First-principles data

Formula, Symmetry, Functional, Result
La3Co7Pd2, "R-3m, no. 166", hybrid DFT (HSE06), calculated band gap 0.00 eV
AgCu3Bi3, "I4mm, no. 107", DFT-PBEsol, volume 20.1 Å3/atom